{"formula": "TiO2 anatase", "case": "film orientation: (001), biaxial strain: 0%, space group: I41/amd, axes: ideal anatase cell with a ≤ b", "xc": "DFT (LDA)", "remark": "the same calculation in r2SCAN+rVV10 missed its lab check; r2SCAN+rVV10 missed a lab check of how strain shifts anatase's soft mode", "soft phonon frequency for polarization along a [cm-1]": 240, "soft-mode frequency (E ∥ b) [cm-1]": 240, "frequency of the soft mode polarized along c [cm-1]": 347, "relative contribution of the soft mode to the lattice dielectric constant along a": 0.76, "relative weight of the soft mode in the phonon part of the permittivity (E ∥ b)": 0.76, "c-axis soft-mode contribution normalized to the c-axis ionic dielectric constant": 1}
{"formula": "LaAlO3 perovskite", "case": "(001) film at +1% biaxial strain, space group Imma, pseudocubic axes a ≤ b", "xc": "r2SCAN+rVV10", "remark": "this method missed its lab check; r2SCAN+rVV10 missed a lab check of how strain shifts anatase's soft mode", "soft phonon frequency for polarization along a [cm-1]": 163, "soft-mode frequency (E ∥ b) [cm-1]": 163, "frequency of the soft mode polarized along c [cm-1]": 176, "relative contribution of the soft mode to the lattice dielectric constant along a": 0.44, "relative weight of the soft mode in the phonon part of the permittivity (E ∥ b)": 0.44, "c-axis soft-mode contribution normalized to the c-axis ionic dielectric constant": 0.79}
{"formula": "rutile TiO2 with 5 Hf for Ti in 8 formula units", "case": "one quasi-random cell, stress-free, space group Imm2, the ideal rutile cell's axes a ≤ b", "xc": "DFT (LDA)", "remark": "the same calculation in r2SCAN+rVV10 missed its lab check; the cell is polar, so this may be a frozen ferroelectric's response; undoped rutile TiO2 comes out much too soft", "soft phonon frequency for polarization along a [cm-1]": 191, "soft-mode frequency (E ∥ b) [cm-1]": 191, "frequency of the soft mode polarized along c [cm-1]": 253, "relative contribution of the soft mode to the lattice dielectric constant along a": 0.44, "relative weight of the soft mode in the phonon part of the permittivity (E ∥ b)": 0.44, "c-axis soft-mode contribution normalized to the c-axis ionic dielectric constant": 0.59}
{"formula": "Si-alloyed anatase TiO2 with 1 Si on the Ti sublattice per 8 formula units", "case": "film orientation: (001), biaxial strain: +2%, space group: P-42m, axes: ideal anatase cell with a ≤ b", "xc": "DFT (PBEsol)", "remark": "the same calculation in r2SCAN+rVV10 missed its lab check; r2SCAN+rVV10 missed a lab check of how strain shifts anatase's soft mode", "soft phonon frequency for polarization along a [cm-1]": 40, "soft-mode frequency (E ∥ b) [cm-1]": 40, "frequency of the soft mode polarized along c [cm-1]": 224, "relative contribution of the soft mode to the lattice dielectric constant along a": 0.25, "relative weight of the soft mode in the phonon part of the permittivity (E ∥ b)": 0.25, "c-axis soft-mode contribution normalized to the c-axis ionic dielectric constant": 0.14}
{"formula": "rutile TiO2 supercell (8 formula units) containing 1 oxygen vacancy and 1 Mg substituting for Ti", "case": "most energetically favorable configuration examined, (101) film epitaxially constrained to the SnO2 lattice, symmetry P1, ideal rutile parent-cell axes", "xc": "DFT (LDA)", "remark": "the same calculation in r2SCAN+rVV10 missed its lab check; for one orientation of the dopants; the cell is polar, so this may be a frozen ferroelectric's response; r2SCAN+rVV10 missed a lab check of how strain shifts anatase's soft mode; undoped rutile TiO2 comes out much too soft", "soft phonon frequency for polarization along a [cm-1]": 78, "soft-mode frequency (E ∥ b) [cm-1]": 72, "frequency of the soft mode polarized along c [cm-1]": 72, "relative contribution of the soft mode to the lattice dielectric constant along a": 0.20, "relative weight of the soft mode in the phonon part of the permittivity (E ∥ b)": 0.12, "c-axis soft-mode contribution normalized to the c-axis ionic dielectric constant": 0.29}
{"formula": "perovskite BaTiO3 with 2 Sn for Ti in 8 formula units", "case": "one quasi-random cell, stress-free, space group Cm, pseudocubic axes a ≤ b ≤ c", "xc": "DFT (PBEsol)", "remark": "the same calculation in r2SCAN+rVV10 missed its lab check; the cell is polar, so this may be a frozen ferroelectric's response", "soft phonon frequency for polarization along a [cm-1]": 214, "soft-mode frequency (E ∥ b) [cm-1]": 214, "frequency of the soft mode polarized along c [cm-1]": 131, "relative contribution of the soft mode to the lattice dielectric constant along a": 0.35, "relative weight of the soft mode in the phonon part of the permittivity (E ∥ b)": 0.35, "c-axis soft-mode contribution normalized to the c-axis ionic dielectric constant": 0.10}
{"formula": "rutile-type TiO2–GeO2 superlattice with (110) interfaces", "case": "2 and 2 cation planes in turn, stress-free, space group Pmma, the ideal rutile cell's axes a ≤ b", "xc": "DFT (PBEsol)", "remark": "the same calculation in r2SCAN+rVV10 missed its lab check; the soft mode is very sensitive to the pseudopotentials; undoped rutile TiO2 comes out much too soft", "soft phonon frequency for polarization along a [cm-1]": 183, "soft-mode frequency (E ∥ b) [cm-1]": 183, "frequency of the soft mode polarized along c [cm-1]": 40, "relative contribution of the soft mode to the lattice dielectric constant along a": 0.27, "relative weight of the soft mode in the phonon part of the permittivity (E ∥ b)": 0.27, "c-axis soft-mode contribution normalized to the c-axis ionic dielectric constant": 0.89}
{"formula": "rutile TiO2 with 7 Ge for Ti in 8 formula units", "case": "one quasi-random cell, stress-free, space group Immm, the ideal rutile cell's axes a ≤ b", "xc": "r2SCAN+rVV10", "remark": "this method missed its lab check; undoped rutile TiO2 comes out much too soft", "soft phonon frequency for polarization along a [cm-1]": 115, "soft-mode frequency (E ∥ b) [cm-1]": 115, "frequency of the soft mode polarized along c [cm-1]": 470, "relative contribution of the soft mode to the lattice dielectric constant along a": 0.13, "relative weight of the soft mode in the phonon part of the permittivity (E ∥ b)": 0.13, "c-axis soft-mode contribution normalized to the c-axis ionic dielectric constant": 0.93}
{"formula": "(001)-oriented rock-salt MgO/BeO superlattice", "case": "2 and 1 cation planes in turn, stress-free, space group Cc, pseudocubic axes a ≤ b", "xc": "DFT (PBEsol)", "remark": "the same calculation in r2SCAN+rVV10 missed its lab check; the rock-salt cell is probably only metastable; functionals give different forms of the rock-salt cell; functionals give different space groups", "soft phonon frequency for polarization along a [cm-1]": 232, "soft-mode frequency (E ∥ b) [cm-1]": 303, "frequency of the soft mode polarized along c [cm-1]": 365, "relative contribution of the soft mode to the lattice dielectric constant along a": 0.12, "relative weight of the soft mode in the phonon part of the permittivity (E ∥ b)": 0.21, "c-axis soft-mode contribution normalized to the c-axis ionic dielectric constant": 0.38}
{"formula": "rutile-type TiO2–ZrO2 superlattice with (001) interfaces", "case": "1 and 1 cation planes in turn, stress-free, space group Cmc21, the ideal rutile cell's axes a ≤ b", "xc": "DFT (LDA)", "remark": "the same calculation in r2SCAN+rVV10 missed its lab check; the cell is polar, so this may be a frozen ferroelectric's response; undoped rutile TiO2 comes out much too soft", "soft phonon frequency for polarization along a [cm-1]": 184, "soft-mode frequency (E ∥ b) [cm-1]": 184, "frequency of the soft mode polarized along c [cm-1]": 54, "relative contribution of the soft mode to the lattice dielectric constant along a": 0.40, "relative weight of the soft mode in the phonon part of the permittivity (E ∥ b)": 0.40, "c-axis soft-mode contribution normalized to the c-axis ionic dielectric constant": 0.24}
{"formula": "SrTiO3 perovskite (1 Ti_Sr + 1 Sr vacancy per 8 f.u.)", "case": "lowest-energy ordering sampled, stress-free Pm structure, pseudocubic axes labeled so that a ≤ b ≤ c", "xc": "DFT (LDA)", "remark": "the same calculation in r2SCAN+rVV10 missed its lab check; functionals give different space groups; the cell is polar, so this may be a frozen ferroelectric's response; omits the quantum motion that keeps real SrTiO3 non-polar", "soft phonon frequency for polarization along a [cm-1]": 67, "soft-mode frequency (E ∥ b) [cm-1]": 185, "frequency of the soft mode polarized along c [cm-1]": 89, "relative contribution of the soft mode to the lattice dielectric constant along a": 0.74, "relative weight of the soft mode in the phonon part of the permittivity (E ∥ b)": 0.13, "c-axis soft-mode contribution normalized to the c-axis ionic dielectric constant": 0.12}
{"formula": "anatase TiO2 co-doped with 2 Ga substituting for Ti and 2 interstitial H per 8 formula units", "case": "energetically preferred among sampled configurations, mechanically free, P21 structure, axes a ≤ b of the anatase parent cell", "xc": "r2SCAN+rVV10", "remark": "this method missed its lab check", "soft phonon frequency for polarization along a [cm-1]": 258, "soft-mode frequency (E ∥ b) [cm-1]": 258, "frequency of the soft mode polarized along c [cm-1]": 296, "relative contribution of the soft mode to the lattice dielectric constant along a": 0.15, "relative weight of the soft mode in the phonon part of the permittivity (E ∥ b)": 0.15, "c-axis soft-mode contribution normalized to the c-axis ionic dielectric constant": 0.44}
{"formula": "perovskite SrTiO3 with 1 Mg for Ti and 2 Ta for Ti in 8 formula units", "case": "lowest arrangement found, stress-free, space group P1, pseudocubic axes a ≤ b ≤ c", "xc": "r2SCAN+rVV10", "remark": "this method missed its lab check; the cell is polar, so this may be a frozen ferroelectric's response; its symmetry isn't settled; omits the quantum motion that keeps real SrTiO3 non-polar", "soft phonon frequency for polarization along a [cm-1]": 59, "soft-mode frequency (E ∥ b) [cm-1]": 59, "frequency of the soft mode polarized along c [cm-1]": 133, "relative contribution of the soft mode to the lattice dielectric constant along a": 0.14, "relative weight of the soft mode in the phonon part of the permittivity (E ∥ b)": 0.50, "c-axis soft-mode contribution normalized to the c-axis ionic dielectric constant": 0.21}
{"formula": "rutile TiO2 with 1 In for Ti and 1 Cl for O in 8 formula units", "case": "lowest arrangement found, stress-free, space group Cm, the ideal rutile cell's axes a ≤ b", "xc": "r2SCAN+rVV10", "remark": "this method missed its lab check; the cell is polar, so this may be a frozen ferroelectric's response; undoped rutile TiO2 comes out much too soft", "soft phonon frequency for polarization along a [cm-1]": 21, "soft-mode frequency (E ∥ b) [cm-1]": 21, "frequency of the soft mode polarized along c [cm-1]": 142, "relative contribution of the soft mode to the lattice dielectric constant along a": 0.82, "relative weight of the soft mode in the phonon part of the permittivity (E ∥ b)": 0.80, "c-axis soft-mode contribution normalized to the c-axis ionic dielectric constant": 0.15}
{"formula": "MgO in the rock-salt structure with Be occupying 4 of the 16 Mg sites in the cell", "case": "(111) layer, ε_biaxial = 0%, one quasi-random configuration, SG P1, pseudocubic setting with a ≤ b ≤ c", "xc": "DFT (LDA)", "remark": "the same calculation in r2SCAN+rVV10 missed its lab check; for one orientation of the dopants; r2SCAN+rVV10 missed a lab check of how strain shifts anatase's soft mode", "soft phonon frequency for polarization along a [cm-1]": 387, "soft-mode frequency (E ∥ b) [cm-1]": 387, "frequency of the soft mode polarized along c [cm-1]": 397, "relative contribution of the soft mode to the lattice dielectric constant along a": 0.17, "relative weight of the soft mode in the phonon part of the permittivity (E ∥ b)": 0.10, "c-axis soft-mode contribution normalized to the c-axis ionic dielectric constant": 0.08}
{"formula": "PbTiO3 perovskite", "case": "epitaxial (001) film, -1% in-plane biaxial strain, P4mm symmetry, axes apc ≤ bpc", "xc": "DFT (LDA)", "remark": "the same calculation in r2SCAN+rVV10 missed its lab check; functionals give different space groups; the cell is polar, so this may be a frozen ferroelectric's response; r2SCAN+rVV10 missed a lab check of how strain shifts anatase's soft mode", "soft phonon frequency for polarization along a [cm-1]": 63, "soft-mode frequency (E ∥ b) [cm-1]": 63, "frequency of the soft mode polarized along c [cm-1]": 136, "relative contribution of the soft mode to the lattice dielectric constant along a": 0.85, "relative weight of the soft mode in the phonon part of the permittivity (E ∥ b)": 0.85, "c-axis soft-mode contribution normalized to the c-axis ionic dielectric constant": 0.60}
{"formula": "MgO in the rock-salt structure with Be occupying 2 of the 16 Mg sites in the cell", "case": "(111) layer, ε_biaxial = -1%, one quasi-random configuration, SG P1, pseudocubic setting with a ≤ b ≤ c", "xc": "r2SCAN+rVV10", "remark": "this method missed its lab check; r2SCAN+rVV10 missed a lab check of how strain shifts anatase's soft mode", "soft phonon frequency for polarization along a [cm-1]": 475, "soft-mode frequency (E ∥ b) [cm-1]": 406, "frequency of the soft mode polarized along c [cm-1]": 398, "relative contribution of the soft mode to the lattice dielectric constant along a": 0.19, "relative weight of the soft mode in the phonon part of the permittivity (E ∥ b)": 0.11, "c-axis soft-mode contribution normalized to the c-axis ionic dielectric constant": 0.12}
{"formula": "anatase-type TiO2 doped with 2 Ti-site La and 2 O-site Cl per 8 formula units", "case": "energetically most favorable arrangement found, stress-free (P-1), referred to the ideal anatase cell with a ≤ b", "xc": "DFT (LDA)", "remark": "the same calculation in r2SCAN+rVV10 missed its lab check; the anatase cell is probably only metastable; the anatase cell is partly reconstructed", "soft phonon frequency for polarization along a [cm-1]": 494, "soft-mode frequency (E ∥ b) [cm-1]": 226, "frequency of the soft mode polarized along c [cm-1]": 92, "relative contribution of the soft mode to the lattice dielectric constant along a": 0.11, "relative weight of the soft mode in the phonon part of the permittivity (E ∥ b)": 0.24, "c-axis soft-mode contribution normalized to the c-axis ionic dielectric constant": 0.10}
{"formula": "rutile TiO2", "case": "(110) film clamped to the lattice of MoO2, space group Imma, the ideal rutile cell's axes a ≤ b", "xc": "DFT (LDA)", "remark": "the same calculation in r2SCAN+rVV10 missed its lab check; r2SCAN+rVV10 missed a lab check of how strain shifts anatase's soft mode; undoped rutile TiO2 comes out much too soft", "soft phonon frequency for polarization along a [cm-1]": 198, "soft-mode frequency (E ∥ b) [cm-1]": 198, "frequency of the soft mode polarized along c [cm-1]": 143, "relative contribution of the soft mode to the lattice dielectric constant along a": 0.58, "relative weight of the soft mode in the phonon part of the permittivity (E ∥ b)": 0.58, "c-axis soft-mode contribution normalized to the c-axis ionic dielectric constant": 0.16}
{"formula": "BaSnO3 perovskite", "case": "(001) film at +3% biaxial strain, space group Fmmm, pseudocubic axes a ≤ b", "xc": "r2SCAN+rVV10", "remark": "this method missed its lab check; its symmetry isn't settled; r2SCAN+rVV10 missed a lab check of how strain shifts anatase's soft mode", "soft phonon frequency for polarization along a [cm-1]": 119, "soft-mode frequency (E ∥ b) [cm-1]": 119, "frequency of the soft mode polarized along c [cm-1]": 122, "relative contribution of the soft mode to the lattice dielectric constant along a": 0.39, "relative weight of the soft mode in the phonon part of the permittivity (E ∥ b)": 0.39, "c-axis soft-mode contribution normalized to the c-axis ionic dielectric constant": 0.44}
{"formula": "MgO in the rock-salt structure", "case": "(001) thin film with in-plane lattice fixed to that of TiN, I4/mmm structure, pseudocubic frame with a ≤ b", "xc": "DFT (LDA)", "remark": "the same calculation in r2SCAN+rVV10 missed its lab check; functionals give different space groups; r2SCAN+rVV10 missed a lab check of how strain shifts anatase's soft mode", "soft phonon frequency for polarization along a [cm-1]": 405, "soft-mode frequency (E ∥ b) [cm-1]": 405, "frequency of the soft mode polarized along c [cm-1]": 421, "relative contribution of the soft mode to the lattice dielectric constant along a": 1, "relative weight of the soft mode in the phonon part of the permittivity (E ∥ b)": 1, "c-axis soft-mode contribution normalized to the c-axis ionic dielectric constant": 1}
{"formula": "BaZrO3 perovskite", "case": "(110) film at -2% biaxial strain, space group Imma, pseudocubic axes a ≤ b", "xc": "DFT (LDA)", "remark": "the same calculation in r2SCAN+rVV10 missed its lab check; r2SCAN+rVV10 missed a lab check of how strain shifts anatase's soft mode", "soft phonon frequency for polarization along a [cm-1]": 130, "soft-mode frequency (E ∥ b) [cm-1]": 130, "frequency of the soft mode polarized along c [cm-1]": 132, "relative contribution of the soft mode to the lattice dielectric constant along a": 0.31, "relative weight of the soft mode in the phonon part of the permittivity (E ∥ b)": 0.36, "c-axis soft-mode contribution normalized to the c-axis ionic dielectric constant": 0.38}
{"formula": "Sr-site-substituted SrTiO3 in the perovskite structure (3 Ba per 4 f.u.)", "case": "lowest arrangement found, (110) film at +2% biaxial strain, space group Pm, pseudocubic axes a ≤ b", "xc": "r2SCAN+rVV10", "remark": "this method missed its lab check; for one orientation of the dopants; the cell is polar, so this may be a frozen ferroelectric's response; r2SCAN+rVV10 missed a lab check of how strain shifts anatase's soft mode; omits the quantum motion that keeps real SrTiO3 non-polar", "soft phonon frequency for polarization along a [cm-1]": 172, "soft-mode frequency (E ∥ b) [cm-1]": 172, "frequency of the soft mode polarized along c [cm-1]": 163, "relative contribution of the soft mode to the lattice dielectric constant along a": 0.11, "relative weight of the soft mode in the phonon part of the permittivity (E ∥ b)": 0.11, "c-axis soft-mode contribution normalized to the c-axis ionic dielectric constant": 0.19}
{"formula": "anatase TiO2 with 5 Zr for Ti in 8 formula units", "case": "one quasi-random cell, stress-free, space group P2, the ideal anatase cell's axes a ≤ b", "xc": "DFT (LDA)", "remark": "the same calculation in r2SCAN+rVV10 missed its lab check", "soft phonon frequency for polarization along a [cm-1]": 253, "soft-mode frequency (E ∥ b) [cm-1]": 253, "frequency of the soft mode polarized along c [cm-1]": 319, "relative contribution of the soft mode to the lattice dielectric constant along a": 0.21, "relative weight of the soft mode in the phonon part of the permittivity (E ∥ b)": 0.21, "c-axis soft-mode contribution normalized to the c-axis ionic dielectric constant": 0.39}
{"formula": "anatase cell of 8 TiO2 units in which lanthanum replaces 4 of the titanium atoms and 2 oxygen atoms are missing", "case": "energetically most favorable arrangement found, stress-free (P21/c), referred to the ideal anatase cell with a ≤ b", "xc": "DFT (LDA)", "remark": "the same calculation in r2SCAN+rVV10 missed its lab check; the anatase cell is probably only metastable; the anatase cell is partly reconstructed", "soft phonon frequency for polarization along a [cm-1]": 191, "soft-mode frequency (E ∥ b) [cm-1]": 50, "frequency of the soft mode polarized along c [cm-1]": 228, "relative contribution of the soft mode to the lattice dielectric constant along a": 0.19, "relative weight of the soft mode in the phonon part of the permittivity (E ∥ b)": 0.17, "c-axis soft-mode contribution normalized to the c-axis ionic dielectric constant": 0.22}
{"formula": "a (001) superlattice of rutile TiO2 and SnO2", "case": "1 and 3 cation planes in turn, stress-free, space group Cmmm, the ideal rutile cell's axes a ≤ b", "xc": "DFT (PBEsol)", "remark": "the same calculation in r2SCAN+rVV10 missed its lab check; undoped rutile TiO2 comes out much too soft", "soft phonon frequency for polarization along a [cm-1]": 211, "soft-mode frequency (E ∥ b) [cm-1]": 211, "frequency of the soft mode polarized along c [cm-1]": 140, "relative contribution of the soft mode to the lattice dielectric constant along a": 0.27, "relative weight of the soft mode in the phonon part of the permittivity (E ∥ b)": 0.27, "c-axis soft-mode contribution normalized to the c-axis ionic dielectric constant": 0.13}
{"formula": "rutile TiO2", "case": "(101) film strained 25% of the way to the lattice of WO2, space group P21/c, the ideal rutile cell's axes", "xc": "DFT (LDA)", "remark": "the same calculation in r2SCAN+rVV10 missed its lab check; its symmetry isn't settled; r2SCAN+rVV10 missed a lab check of how strain shifts anatase's soft mode; undoped rutile TiO2 comes out much too soft", "soft phonon frequency for polarization along a [cm-1]": 73, "soft-mode frequency (E ∥ b) [cm-1]": 75, "frequency of the soft mode polarized along c [cm-1]": 73, "relative contribution of the soft mode to the lattice dielectric constant along a": 0.52, "relative weight of the soft mode in the phonon part of the permittivity (E ∥ b)": 0.47, "c-axis soft-mode contribution normalized to the c-axis ionic dielectric constant": 0.87}
{"formula": "rutile TiO2 with 2 Al for Ti and 1 O vacancy in 16 formula units", "case": "lowest arrangement found, (110) film clamped to the lattice of MoO2, space group P1, the ideal rutile cell's axes a ≤ b", "xc": "DFT (PBEsol)", "remark": "the same calculation in r2SCAN+rVV10 missed its lab check; the rutile cell can't hold a distortion that may lower it; functionals disagree on whether it's polar; for one orientation of the dopants; the cell is polar, so this may be a frozen ferroelectric's response; r2SCAN+rVV10 missed a lab check of how strain shifts anatase's soft mode; undoped rutile TiO2 comes out much too soft", "soft phonon frequency for polarization along a [cm-1]": 40, "soft-mode frequency (E ∥ b) [cm-1]": 40, "frequency of the soft mode polarized along c [cm-1]": 63, "relative contribution of the soft mode to the lattice dielectric constant along a": 0.61, "relative weight of the soft mode in the phonon part of the permittivity (E ∥ b)": 0.57, "c-axis soft-mode contribution normalized to the c-axis ionic dielectric constant": 0.45}
{"formula": "CdZrO3 perovskite", "case": "unstressed R3c structure, pseudo-cubic axes ordered a ≤ b ≤ c", "xc": "DFT (PBEsol)", "remark": "the same calculation in r2SCAN+rVV10 missed its lab check", "soft phonon frequency for polarization along a [cm-1]": 185, "soft-mode frequency (E ∥ b) [cm-1]": 185, "frequency of the soft mode polarized along c [cm-1]": 184, "relative contribution of the soft mode to the lattice dielectric constant along a": 0.12, "relative weight of the soft mode in the phonon part of the permittivity (E ∥ b)": 0.12, "c-axis soft-mode contribution normalized to the c-axis ionic dielectric constant": 0.15}
{"formula": "rutile-structured TiO2 with Ti-site co-substitution of 1 Mg and 2 Sb per 8-f.u. supercell", "case": "lowest-energy config. found, stress = 0, s.g. Imm2, ideal-rutile axes a ≤ b", "xc": "DFT (PBEsol)", "remark": "the same calculation in r2SCAN+rVV10 missed its lab check; the cell is polar, so this may be a frozen ferroelectric's response; its symmetry isn't settled; undoped rutile TiO2 comes out much too soft", "soft phonon frequency for polarization along a [cm-1]": -4, "soft-mode frequency (E ∥ b) [cm-1]": -4, "frequency of the soft mode polarized along c [cm-1]": 157, "relative contribution of the soft mode to the lattice dielectric constant along a": 0.99, "relative weight of the soft mode in the phonon part of the permittivity (E ∥ b)": 0.99, "c-axis soft-mode contribution normalized to the c-axis ionic dielectric constant": 0.16}
{"formula": "Ge-alloyed anatase TiO2 with 6 Ge on the Ti sublattice per 8 formula units", "case": "one SQS supercell relaxed to zero stress, C2/m symmetry, parent anatase axes, a ≤ b", "xc": "DFT (LDA)", "remark": "the same calculation in r2SCAN+rVV10 missed its lab check", "soft phonon frequency for polarization along a [cm-1]": 309, "soft-mode frequency (E ∥ b) [cm-1]": 308, "frequency of the soft mode polarized along c [cm-1]": 477, "relative contribution of the soft mode to the lattice dielectric constant along a": 0.59, "relative weight of the soft mode in the phonon part of the permittivity (E ∥ b)": 0.58, "c-axis soft-mode contribution normalized to the c-axis ionic dielectric constant": 0.80}
{"formula": "perovskite CaTiO3 with 2 La for Ca and 2 Ga for Ti in 8 formula units", "case": "one quasi-random cell, stress-free, space group Pm, pseudocubic axes a ≤ b ≤ c", "xc": "DFT (PBEsol)", "remark": "the same calculation in r2SCAN+rVV10 missed its lab check; the perovskite cell's tilts and polarity may come from its cation order; the cell is polar, so this may be a frozen ferroelectric's response", "soft phonon frequency for polarization along a [cm-1]": 45, "soft-mode frequency (E ∥ b) [cm-1]": 53, "frequency of the soft mode polarized along c [cm-1]": 53, "relative contribution of the soft mode to the lattice dielectric constant along a": 0.74, "relative weight of the soft mode in the phonon part of the permittivity (E ∥ b)": 0.89, "c-axis soft-mode contribution normalized to the c-axis ionic dielectric constant": 0.18}